First-principles data

PET-OMat-S (machine-learned potential) predicts that the (11-20) surface of Sc2Pd3Sn2 (R3m) (6.8 Å film) has a γ$_{surf}$ of 1.1 J/m².
SevenNet-0 (machine-learned potential) predicts that the (010) surface plane of Ta$_{2}$Ni$_{2}$GeSi (Pmc2$_{1}$, No. 26) (7.1 Å thick) has a γ$_{surf}$ of 2.0 J/m².
HSE06 gives the (11$\bar{2}$0) surface plane of Ti$_{2}$PtNiAl$_{2}$ (P$\bar{6}$m2, No. 187) (6.5 Å thick) (remark: doubtful: it includes the strain energy of another functional's geometry) a γ$_{surf}$ of 2.1 J/m².
PET-OMat-S (machine-learned potential) gives the (10$\bar{1}$0) surface plane of HfNi$_{3}$Zn$_{2}$ (P$\bar{3}$m1, No. 164) (7.2 Å thick) a γ$_{surf}$ of 1.7 J/m².
r²SCAN+rVV10 gives the (110) surface plane of Ti$_{2}$CrRh (P4/mmm, No. 123) (8.5 Å thick) a γ$_{surf}$ of 2.4 J/m².
HSE06 gives the (010) surface plane of Cd$_{3}$Se$_{2}$Te (Fdd2, No. 43) (13.2 Å thick) a γ$_{surf}$ of 0.3 J/m².
HSEsol predicts that the (110) surface plane of Fe$_{5}$Co$_{4}$Ni (P4/m, No. 83) (8.8 Å thick) (remark: doubtful: it includes the strain energy of another functional's geometry) has a γ$_{surf}$ of 3.0 J/m².
r²SCAN gives the (100) surface plane of Ba$_{3}$MgGe$_{2}$ (Ibam, No. 72) (11.5 Å thick) a γ$_{surf}$ of 0.7 J/m².
r²SCAN+rVV10 gives the (110) surface plane of RbCl$_{2}$F (P4/mmm, No. 123) (16.8 Å thick) a γ$_{surf}$ of 0.2 J/m².
r²SCAN+rVV10 gives the (100) surface plane of RhCoP (P4/nmm, No. 129) (3.5 Å thick) a γ$_{surf}$ of 2.2 J/m².
PBEsol predicts that the (100) surface plane of SrGaBi (Pnma, No. 62) (12.5 Å thick) has a γ$_{surf}$ of 0.7 J/m².
PET-OMat-S (machine-learned potential) predicts that the (100) surface plane of K$_{2}$CdSnS$_{4}$ (I$\bar{4}$2m, No. 121) (15.4 Å thick) has a γ$_{surf}$ of 0.2 J/m².
r²SCAN+rVV10 predicts that the (100) surface plane of CoPdP (P4/nmm, No. 129) (8.9 Å thick) has a γ$_{surf}$ of 2.1 J/m².
optB88-vdW gives the (110) surface plane of FeIr$_{2}$Rh (Pmm2, No. 25) (8.7 Å thick) (remark: not the ground state; doubtful: it includes the strain energy of another functional's geometry) a γ$_{surf}$ of 2.5 J/m².
HISS+SOC predicts that the (100) surface of YPdAs (Pnma) (10.4 Å film) (remark: doubtful: it includes the strain energy of another functional's geometry) has a γ$_{surf}$ of 1.5 J/m².
SevenNet-l3i5 (machine-learned potential) gives the (10$\bar{1}$0) surface plane of Ca$_{2}$CuAl$_{3}$ (P6$_{3}$/mmc, No. 194) (4.8 Å thick) a γ$_{surf}$ of 0.6 J/m².
BLYP gives the (110) surface plane of MgNi$_{2}$Al (Fm$\bar{3}$m, No. 225) (6.2 Å thick) (remark: doubtful: it includes the strain energy of another functional's geometry) a γ$_{surf}$ of 0.9 J/m².
PBEsol gives the (010) surface plane of MgCu$_{2}$SiSe$_{3}$Te (Cm, No. 8) (12.2 Å thick) a γ$_{surf}$ of 0.5 J/m².
r²SCAN predicts that the (100) surface of BaMg2AgZn (I4mm) (9.1 Å film) has a γ$_{surf}$ of 0.7 J/m².
EAM (force field) predicts that the (100) surface plane of Fe$_{2}$Pt$_{2}$Ni$_{3}$ (C2/m, No. 12) (12.2 Å thick) has a γ$_{surf}$ of 2.5 J/m².
PBEsol+D3(BJ) predicts that the (110) surface of Mg2SSe (I-42d) (6.1 Å film) has a γ$_{surf}$ of 0.8 J/m².
PET-OMat-S (machine-learned potential) predicts that the (10$\bar{1}$0) surface plane of Ti$_{2}$CuAl$_{3}$ (P6$_{3}$/mmc, No. 194) (8.9 Å thick) has a γ$_{surf}$ of 1.6 J/m².
r²SCAN gives the (110) surface plane of Ag$_{4}$Cu (P4/mmm, No. 123) (8.0 Å thick) a γ$_{surf}$ of 1.1 J/m².
r²SCAN gives the (010) surface plane of VRh$_{5}$ (Cmmm, No. 65) (16.9 Å thick) a γ$_{surf}$ of 2.3 J/m².
HSE06 predicts that the (11-20) surface of CrWCN (P3m1) (7.0 Å film) (remark: doubtful: it includes the strain energy of another functional's geometry) has a γ$_{surf}$ of 3.1 J/m².
PBEsol gives the (100) surface plane of SrRh$_{2}$Zn$_{2}$ (I4/mmm, No. 139) (8.5 Å thick) a γ$_{surf}$ of 1.2 J/m².
r²SCAN predicts that the (11$\bar{2}$0) surface plane of CdHg$_{4}$Se$_{2}$Te$_{3}$ (R3m, No. 160) (4.5 Å thick) has a γ$_{surf}$ of 0.1 J/m².
PET-OMat-S (machine-learned potential) gives the (10$\bar{1}$0) surface plane of C14 CeOs$_{2}$ (4.6 Å thick) a γ$_{surf}$ of 1.7 J/m².
HSE06 gives the (100) surface plane of Co$_{2}$Pt$_{2}$Ni$_{3}$ (C2/m, No. 12) (12.0 Å thick) (remark: doubtful: it includes the strain energy of another functional's geometry) a γ$_{surf}$ of 1.8 J/m².
r²SCAN gives the (001) surface plane of α-GaBr$_{2}$ (Pnna, No. 52) (5.0 Å thick) a γ$_{surf}$ of 0.0 J/m².
PBEsol predicts that the (110) surface plane of ScSeS (P$\bar{1}$, No. 2) (11.5 Å thick) has a γ$_{surf}$ of 0.8 J/m².
r²SCAN predicts that the (11-20) surface of LaAuAs (P63/mmc) (6.6 Å film) has a γ$_{surf}$ of 0.9 J/m².